Calculated properties

r2SCAN gives Mn2Co4HgGe in R-3m a magnetic moment of 1.40 μB per atom.
PBEsol gives Rb2CdSnIBr5 in Pmmm a formation energy of -1.27 eV per atom.
LDA gives Mg2GeSiO6 in R3 a computed band gap of 4.59 eV.
PBE+D3(BJ) predicts that Fe3SeTe2 in P4mm (under uniaxial strain of -3% in the [100] direction) has a density of states within about 0.4 eV of the Fermi level of 0.709 states/eV per atom, a spin polarisation near the Fermi level of 6.39 %, a largest spin moment on one atom of 2.109 μB, an energy relative to the unstrained cell of 3.329 meV/atom and a uniaxial stress, positive in tension of -1.757 GPa.